Relaxed structures from a DFT study of Nb on Au's site at the 1/2⟨110⟩ 60° dislocation in Au (Fm-3m)

They can include metastable forms and reference structures, such as a clean host or a free molecule. Learned potentials proposed many of the starting structures, and made any amorphous part.

The defect in the dipole's cell (Au629Nb), relaxed in PBEsol with the first 417 atoms held:
630
Lattice="43.9403 0 -0.7218 1.2405 28.2963 0.7132 0 0 8.6613" pbc="T T T"
Au 25.762 1.048 -0.359
Au 20.598 1.246 -0.286
Au 27.482 3.318 -0.309
Au 22.343 3.484 -0.265
Au 42.462 10.467 -0.264
Au 29.203 5.614 -0.243
Au 34.266 5.583 -0.192
Au 24.117 5.735 -0.234
Au 30.933 7.942 -0.177
Au 25.957 8.037 -0.189
Au 40.888 8.031 -0.162
Au 37.557 10.347 -0.157
Au 39.33 5.637 -0.109
Au 35.922 7.942 -0.146
Au 32.637 10.303 -0.128
Au 27.719 10.375 -0.126
Au 29.42 12.727 -0.066
Au 24.541 12.894 -0.036
Au 26.217 15.231 0.034
Au 21.354 15.452 0.074
Au 23.052 17.79 0.144
Au 24.841 20.127 0.2
Au 19.93 20.302 0.224
Au 3.418 10.666 0.269
Au 21.758 22.606 0.272
Au 23.527 24.86 0.304
Au 25.272 27.098 0.326
Au 1.867 8.208 0.388
Au 20.11 27.293 0.397
Au 0.494 5.775 0.713
Au 2.457 1.239 0.805
Au 4.097 3.591 0.917
Au 23.183 1.144 1.118
Au 7.662 1.351 1.085
Au 18.012 1.334 1.193
Au 12.848 1.4 1.218
Au 24.919 3.391 1.15
Au 19.751 3.582 1.217
Au 31.735 5.588 1.218
Au 26.666 5.664 1.198
Au 21.545 5.822 1.233
Au 5.761 5.899 1.224
Au 43.357 8.107 1.224
Au 40.011 10.398 1.245
Au 9.334 3.659 1.262
Au 14.542 3.7 1.284
Au 16.305 5.97 1.303
Au 33.429 7.931 1.283
Au 28.44 7.978 1.257
Au 38.409 7.977 1.301
Au 23.492 8.119 1.263
Au 18.646 8.322 1.307
Au 30.175 10.324 1.317
Au 35.1 10.313 1.308
Au 25.274 10.454 1.323
Au 41.872 5.698 1.374
Au 11.007 5.981 1.366
Au 9.122 8.33 1.445
Au 13.89 8.419 1.369
Au 20.42 10.669 1.357
Au 15.572 10.831 1.417
Au 26.977 12.796 1.392
Au 22.11 13.006 1.426
Au 10.721 10.801 1.496
Au 12.356 13.234 1.533
Au 17.24 13.196 1.471
Au 23.786 15.341 1.499
Au 18.917 15.545 1.533
Au 5.866 10.718 1.619
Au 7.485 13.149 1.627
Au 9.132 15.587 1.625
Au 14.023 15.634 1.564
Au 25.477 17.678 1.568
Au 20.619 17.889 1.6
Au 10.79 18.008 1.618
Au 15.715 18.008 1.606
Au 7.477 20.34 1.625
Au 12.456 20.394 1.639
Au 9.081 22.722 1.625
Au 5.604 24.982 1.56
Au 7.237 27.334 1.633
Au 4.296 8.295 1.67
Au 4.246 15.476 1.737
Au 5.88 17.917 1.686
Au 22.399 20.224 1.661
Au 17.445 20.357 1.665
Au 24.326 22.521 1.693
Au 14.144 22.739 1.703
Au 19.211 22.674 1.725
Au 26.117 24.762 1.71
Au 10.732 25.063 1.705
Au 0.971 10.565 1.813
Au 2.598 13.026 1.765
Au 20.953 24.951 1.775
Au 15.841 25.058 1.786
Au 22.688 27.201 1.808
Au 12.407 27.382 1.825
Au 17.54 27.356 1.858
Au 1.488 3.501 2.22
Au 3.093 5.848 2.314
Au 5.052 1.319 2.366
Au 25.762 1.048 2.528
Au 20.598 1.246 2.601
Au 10.262 1.38 2.627
Au 27.482 3.318 2.578
Au 22.343 3.484 2.622
Au 6.723 3.623 2.591
Au 29.203 5.614 2.644
Au 42.462 10.467 2.623
Au 15.429 1.388 2.66
Au 11.938 3.695 2.737
Au 17.148 3.66 2.698
Au 34.266 5.583 2.695
Au 24.117 5.735 2.653
Au 18.942 5.908 2.709
Au 30.933 7.942 2.711
Au 35.922 7.942 2.741
Au 25.957 8.037 2.698
Au 40.888 8.031 2.725
Au 21.054 8.219 2.725
Au 37.557 10.347 2.73
Au 39.33 5.637 2.779
Au 8.383 5.939 2.796
Au 13.651 5.997 2.784
Au 11.514 8.386 2.846
Au 16.263 8.397 2.781
Au 32.637 10.303 2.759
Au 27.719 10.375 2.761
Au 22.843 10.556 2.78
Au 17.998 10.77 2.828
Au 29.42 12.727 2.821
Au 13.146 10.839 2.897
Au 24.541 12.894 2.851
Au 19.678 13.114 2.891
Au 14.798 13.238 2.943
Au 26.217 15.231 2.922
Au 6.713 8.3 2.967
Au 8.297 10.752 2.992
Au 9.92 13.196 3.019
Au 21.354 15.452 2.961
Au 11.576 15.624 3.033
Au 16.472 15.608 2.99
Au 23.052 17.79 3.031
Au 18.173 17.963 3.049
Au 6.548 22.679 3.028
Au 4.653 27.264 2.984
Au 5.044 13.1 3.134
Au 6.69 15.538 3.118
Au 8.333 17.971 3.086
Au 13.252 18.023 3.052
Au 24.841 20.127 3.087
Au 4.998 20.283 3.091
Au 19.93 20.302 3.111
Au 9.963 20.378 3.069
Au 14.952 20.387 3.098
Au 11.613 22.74 3.112
Au 8.168 25.039 3.072
Au 3.418 10.666 3.156
Au 21.758 22.606 3.159
Au 16.676 22.719 3.165
Au 23.527 24.86 3.191
Au 18.393 25.019 3.232
Au 13.289 25.069 3.204
Au 25.272 27.098 3.213
Au 9.827 27.364 3.191
Au 1.867 8.208 3.275
Au 20.11 27.293 3.284
Au 14.975 27.384 3.3
Au 0.494 5.775 3.6
Au 2.457 1.239 3.692
Au 4.097 3.591 3.804
Au 23.183 1.144 4.005
Au 7.662 1.351 3.972
Au 24.919 3.391 4.037
Au 18.012 1.334 4.08
Au 12.848 1.4 4.105
Au 19.751 3.582 4.104
Au 9.334 3.659 4.149
Au 31.735 5.588 4.105
Au 26.666 5.664 4.085
Au 21.545 5.822 4.12
Au 5.761 5.899 4.111
Au 28.44 7.978 4.144
Au 43.357 8.107 4.111
Au 40.011 10.398 4.132
Au 14.542 3.7 4.171
Au 16.305 5.97 4.191
Au 33.429 7.931 4.17
Au 38.409 7.977 4.188
Au 23.492 8.119 4.15
Au 18.646 8.322 4.194
Au 30.175 10.324 4.204
Au 35.1 10.313 4.195
Au 25.274 10.454 4.21
Au 20.42 10.669 4.245
Au 41.872 5.698 4.261
Au 11.007 5.981 4.253
Au 9.122 8.33 4.332
Au 13.89 8.419 4.257
Au 15.572 10.831 4.304
Au 26.977 12.796 4.279
Au 22.11 13.006 4.313
Au 10.721 10.801 4.383
Au 12.356 13.234 4.42
Au 17.24 13.196 4.358
Au 23.786 15.341 4.386
Au 18.917 15.545 4.42
Au 5.604 24.982 4.447
Au 5.866 10.718 4.506
Au 7.485 13.149 4.514
Au 9.132 15.587 4.512
Au 14.023 15.634 4.451
Au 25.477 17.678 4.455
Au 20.619 17.889 4.487
Au 10.79 18.008 4.505
Au 15.715 18.008 4.493
Au 22.399 20.224 4.548
Au 7.477 20.34 4.512
Au 12.456 20.394 4.526
Au 9.081 22.722 4.512
Au 7.237 27.334 4.52
Au 4.296 8.295 4.557
Au 4.246 15.476 4.624
Au 5.88 17.917 4.573
Au 17.445 20.357 4.552
Au 24.326 22.521 4.58
Au 14.144 22.739 4.59
Au 19.211 22.674 4.612
Au 26.117 24.762 4.597
Au 10.732 25.063 4.592
Au 0.971 10.565 4.7
Au 2.598 13.026 4.652
Au 20.953 24.951 4.662
Au 15.841 25.058 4.673
Au 22.688 27.201 4.695
Au 12.407 27.382 4.712
Au 17.54 27.356 4.746
Au 1.488 3.501 5.107
Au 3.093 5.848 5.201
Au 5.052 1.319 5.253
Au 25.762 1.048 5.415
Au 20.598 1.246 5.488
Au 10.262 1.38 5.514
Au 15.429 1.388 5.547
Au 27.482 3.318 5.465
Au 22.343 3.484 5.51
Au 6.723 3.623 5.478
Au 29.203 5.614 5.531
Au 24.117 5.735 5.54
Au 42.462 10.467 5.51
Au 11.938 3.695 5.624
Au 17.148 3.66 5.586
Au 34.266 5.583 5.582
Au 18.942 5.908 5.596
Au 30.933 7.942 5.598
Au 35.922 7.942 5.628
Au 25.957 8.037 5.586
Au 40.888 8.031 5.612
Au 21.054 8.219 5.612
Au 32.637 10.303 5.647
Au 37.557 10.347 5.617
Au 27.719 10.375 5.648
Au 39.33 5.637 5.666
Au 8.383 5.94 5.683
Au 13.651 5.997 5.671
Au 11.514 8.386 5.733
Au 16.263 8.397 5.668
Au 22.843 10.556 5.667
Au 17.998 10.77 5.715
Au 29.42 12.727 5.709
Au 24.541 12.894 5.738
Au 13.145 10.839 5.784
Au 19.678 13.114 5.778
Au 14.798 13.238 5.83
Au 26.217 15.231 5.809
Au 21.354 15.452 5.848
Au 6.713 8.3 5.855
Au 8.297 10.752 5.879
Au 9.92 13.196 5.906
Au 11.576 15.624 5.92
Au 16.472 15.608 5.877
Au 23.052 17.79 5.918
Au 13.252 18.023 5.939
Au 18.173 17.963 5.936
Au 6.548 22.679 5.916
Au 4.653 27.264 5.871
Au 3.418 10.666 6.043
Au 5.044 13.1 6.021
Au 6.69 15.538 6.005
Au 8.333 17.971 5.973
Au 24.841 20.127 5.974
Au 4.998 20.283 5.978
Au 19.93 20.302 5.998
Au 9.963 20.378 5.956
Au 14.952 20.387 5.985
Au 21.758 22.606 6.046
Au 11.613 22.74 5.999
Au 8.168 25.039 5.959
Au 16.676 22.719 6.052
Au 23.527 24.86 6.078
Au 18.393 25.019 6.119
Au 13.289 25.069 6.091
Au 25.272 27.098 6.1
Au 9.827 27.364 6.078
Au 1.867 8.208 6.162
Au 20.11 27.293 6.171
Au 14.975 27.384 6.187
Au 0.494 5.775 6.487
Au 2.457 1.239 6.579
Au 4.097 3.591 6.692
Au 23.183 1.144 6.893
Au 7.662 1.351 6.859
Au 24.919 3.391 6.925
Au 18.012 1.334 6.968
Au 12.848 1.4 6.992
Au 19.751 3.582 6.991
Au 9.334 3.659 7.037
Au 31.735 5.588 6.992
Au 26.666 5.664 6.973
Au 21.545 5.822 7.007
Au 5.761 5.899 6.998
Au 28.44 7.978 7.031
Au 23.492 8.119 7.038
Au 43.357 8.107 6.999
Au 40.011 10.398 7.019
Au 14.542 3.7 7.058
Au 41.872 5.698 7.149
Au 11.007 5.981 7.14
Au 16.305 5.97 7.078
Au 33.429 7.931 7.057
Au 38.409 7.977 7.075
Au 18.646 8.322 7.081
Au 13.89 8.419 7.144
Au 30.175 10.324 7.091
Au 35.1 10.313 7.083
Au 25.274 10.454 7.098
Au 20.42 10.669 7.131
Au 9.122 8.33 7.219
Au 15.572 10.831 7.191
Au 26.977 12.796 7.167
Au 22.11 13.006 7.2
Au 17.24 13.196 7.245
Au 10.721 10.801 7.27
Au 12.356 13.234 7.307
Au 23.786 15.341 7.274
Au 18.917 15.545 7.307
Au 14.023 15.634 7.338
Au 25.477 17.678 7.343
Au 5.604 24.982 7.334
Au 4.296 8.295 7.444
Au 5.866 10.718 7.393
Au 7.485 13.149 7.402
Au 9.132 15.587 7.399
Au 20.619 17.889 7.374
Au 10.79 18.008 7.392
Au 15.715 18.008 7.38
Au 22.399 20.224 7.435
Au 7.477 20.34 7.399
Au 12.456 20.394 7.413
Au 17.445 20.357 7.439
Au 9.081 22.722 7.399
Au 7.237 27.334 7.407
Au 2.598 13.026 7.539
Au 4.246 15.476 7.511
Au 5.88 17.917 7.461
Au 24.326 22.521 7.468
Au 14.144 22.739 7.477
Au 19.211 22.674 7.499
Au 26.117 24.762 7.485
Au 20.953 24.951 7.549
Au 10.732 25.063 7.479
Au 0.971 10.565 7.586
Au 15.841 25.058 7.56
Au 22.688 27.201 7.582
Au 12.407 27.382 7.599
Au 17.54 27.356 7.633
Au 1.488 3.502 7.994
Au 5.052 1.319 8.14
Au 3.093 5.848 8.088
Au 10.262 1.38 8.401
Au 15.429 1.388 8.434
Au 6.723 3.623 8.365
Au 11.938 3.695 8.511
Au 17.148 3.66 8.472
Au 18.942 5.908 8.483
Au 21.054 8.219 8.499
Au 8.383 5.939 8.569
Au 13.651 5.997 8.558
Au 11.514 8.386 8.62
Au 16.263 8.397 8.555
Au 22.843 10.556 8.554
Au 17.998 10.77 8.602
Au 6.713 8.3 8.741
Au 13.146 10.839 8.671
Au 19.678 13.114 8.665
Au 14.798 13.238 8.717
Au 8.297 10.752 8.766
Au 9.92 13.196 8.793
Au 11.576 15.624 8.807
Au 16.472 15.608 8.764
Au 13.252 18.023 8.826
Au 18.173 17.963 8.823
Au 9.963 20.378 8.843
Au 6.548 22.679 8.802
Au 8.168 25.039 8.846
Au 4.653 27.264 8.757
Au 5.044 13.1 8.908
Au 6.69 15.538 8.892
Au 8.333 17.971 8.86
Au 4.998 20.283 8.865
Au 14.952 20.387 8.872
Au 11.613 22.74 8.886
Au 16.676 22.719 8.939
Au 18.393 25.019 9.006
Au 13.289 25.069 8.977
Au 9.827 27.364 8.965
Au 14.975 27.384 9.074
Au 30.896 0.94 -0.375
Au 36.041 0.964 -0.291
Au 32.585 3.252 -0.286
Au 44.093 12.923 -0.319
Au 37.704 3.285 -0.169
Au 39.202 12.78 -0.184
Au 40.847 15.214 -0.194
Au 42.469 17.654 -0.208
Au 41.229 1.058 -0.084
Au 34.317 12.699 -0.104
Au 35.974 15.123 -0.085
Au 37.597 17.57 -0.051
Au 42.848 3.415 -0.027
Au 31.096 15.096 -0.013
Au 32.754 17.486 0.036
Au 39.171 20.043 -0.008
Au 27.899 17.572 0.1
Au 34.365 19.926 0.093
Nb 37.494 22.37 0.149
Au 29.631 19.94 0.15
Au 32.228 22.326 0.15
Au 26.925 22.435 0.219
Au 33.911 24.628 0.198
Au 28.722 24.675 0.23
Au 39.117 24.689 0.293
Au 30.443 26.94 0.27
Au 35.608 26.936 0.291
Au 1.799 15.385 0.372
Au 42.726 22.471 0.492
Au 40.815 27.012 0.504
Au 44.37 24.804 0.659
Au 33.466 0.939 1.092
Au 28.332 0.976 1.068
Au 30.034 3.271 1.137
Au 35.14 3.264 1.204
Au 41.647 12.839 1.199
Au 43.292 15.287 1.175
Au 38.635 0.991 1.253
Au 40.271 3.333 1.348
Au 36.798 5.6 1.291
Au 36.76 12.732 1.307
Au 38.408 15.169 1.31
Au 40.027 17.601 1.324
Au 41.598 20.03 1.295
Au 43.808 1.138 1.442
Au 31.867 12.692 1.362
Au 33.534 15.085 1.399
Au 35.176 17.514 1.445
Au 28.654 15.141 1.456
Au 30.323 17.502 1.514
Au 36.777 20.008 1.494
Au 3.998 22.616 1.535
Au 2.064 27.166 1.458
Au 32 19.907 1.568
Au 27.251 20.024 1.623
Au 34.921 22.338 1.552
Au 29.56 22.363 1.629
Au 40.035 22.407 1.641
Au 36.558 24.645 1.641
Au 2.534 20.203 1.716
Au 31.327 24.623 1.651
Au 33.024 26.923 1.713
Au 27.859 27.004 1.734
Au 38.209 26.978 1.809
Au 0.979 17.741 1.854
Au 41.755 24.733 1.92
Au 43.413 27.073 2.082
Au 30.898 0.942 2.512
Au 36.04 0.963 2.594
Au 32.582 3.261 2.597
Au 44.092 12.924 2.568
Au 44.027 20.097 2.568
Au 37.704 3.284 2.717
Au 39.203 12.777 2.701
Au 40.848 15.213 2.695
Au 42.469 17.651 2.68
Au 41.221 1.051 2.802
Au 34.316 12.697 2.785
Au 35.974 15.12 2.804
Au 37.595 17.56 2.838
Au 42.843 3.409 2.86
Au 31.097 15.094 2.873
Au 32.751 17.489 2.923
Au 39.185 20.004 2.893
Au 1.423 22.537 2.887
Au 3.027 24.898 2.928
Au 27.899 17.572 2.987
Au 29.634 19.939 3.041
Au 34.381 19.935 2.978
Au 32.237 22.333 3.034
Au 37.485 22.38 3.007
Au 26.925 22.435 3.107
Au 33.944 24.628 3.081
Au 28.723 24.676 3.118
Au 3.427 17.844 3.202
Au 39.158 24.71 3.196
Au 30.444 26.941 3.158
Au 35.61 26.943 3.178
Au 1.798 15.386 3.259
Au 42.733 22.473 3.37
Au 40.817 27.01 3.389
Au 44.379 24.807 3.545
Au 28.332 0.977 3.955
Au 33.458 0.955 3.977
Au 30.034 3.272 4.024
Au 38.634 0.993 4.141
Au 35.141 3.26 4.091
Au 41.648 12.834 4.086
Au 43.292 15.289 4.062
Au 40.272 3.335 4.236
Au 36.797 5.599 4.178
Au 31.869 12.695 4.25
Au 36.761 12.731 4.194
Au 38.411 15.158 4.199
Au 40.024 17.598 4.215
Au 41.61 20.029 4.187
Au 43.809 1.139 4.329
Au 28.655 15.143 4.343
Au 33.538 15.093 4.286
Au 35.177 17.522 4.328
Au 2.067 27.168 4.344
Au 30.326 17.504 4.402
Au 36.766 19.992 4.395
Au 4.006 22.617 4.421
Au 32.011 19.916 4.454
Au 27.248 20.022 4.508
Au 34.873 22.341 4.457
Au 29.566 22.367 4.515
Au 40.105 22.417 4.545
Au 31.337 24.625 4.537
Au 36.539 24.665 4.548
Au 2.531 20.205 4.601
Au 33.028 26.925 4.599
Au 27.858 27.004 4.621
Au 0.979 17.743 4.742
Au 38.203 26.982 4.694
Au 41.773 24.739 4.808
Au 43.419 27.076 4.969
Au 30.896 0.942 5.399
Au 36.042 0.962 5.483
Au 32.583 3.258 5.492
Au 44.093 12.926 5.455
Au 44.034 20.1 5.461
Au 37.704 3.284 5.604
Au 39.203 12.775 5.594
Au 40.849 15.215 5.579
Au 42.471 17.654 5.569
Au 41.225 1.055 5.689
Au 42.845 3.412 5.746
Au 34.315 12.698 5.671
Au 35.974 15.122 5.69
Au 37.597 17.569 5.724
Au 31.097 15.094 5.761
Au 32.753 17.49 5.811
Au 39.189 20.013 5.75
Au 1.43 22.54 5.771
Au 3.028 24.9 5.818
Au 27.899 17.571 5.873
Au 29.634 19.94 5.921
Au 34.384 19.939 5.875
Au 32.245 22.333 5.929
Au 37.508 22.391 5.941
Au 26.927 22.436 5.993
Au 33.946 24.629 5.975
Au 28.723 24.677 6.005
Au 30.443 26.942 6.043
Au 1.799 15.386 6.146
Au 3.428 17.844 6.089
Au 39.165 24.719 6.053
Au 35.61 26.947 6.063
Au 42.737 22.474 6.263
Au 40.822 27.016 6.277
Au 44.371 24.806 6.432
Au 28.332 0.976 6.842
Au 33.466 0.938 6.865
Au 30.034 3.271 6.912
Au 38.634 0.994 7.03
Au 35.14 3.262 6.979
Au 41.648 12.839 6.972
Au 43.292 15.289 6.951
Au 40.271 3.333 7.123
Au 36.798 5.599 7.065
Au 31.868 12.692 7.137
Au 36.76 12.731 7.081
Au 38.408 15.171 7.083
Au 40.029 17.604 7.103
Au 41.6 20.042 7.075
Au 43.808 1.138 7.217
Au 28.654 15.141 7.23
Au 33.536 15.087 7.172
Au 35.177 17.52 7.213
Au 2.066 27.167 7.233
Au 30.323 17.502 7.287
Au 31.999 19.907 7.337
Au 36.78 20.019 7.295
Au 3.999 22.618 7.309
Au 27.251 20.022 7.394
Au 34.937 22.347 7.363
Au 29.563 22.363 7.4
Au 40.056 22.43 7.444
Au 31.329 24.624 7.42
Au 2.537 20.204 7.491
Au 36.569 24.651 7.453
Au 33.024 26.924 7.483
Au 27.859 27.004 7.508
Au 0.981 17.741 7.629
Au 38.212 26.983 7.582
Au 41.757 24.739 7.701
Au 43.415 27.074 7.858
Au 44.032 20.099 8.344
Au 1.422 22.538 8.66
Au 3.024 24.898 8.704
Au 3.429 17.843 8.976
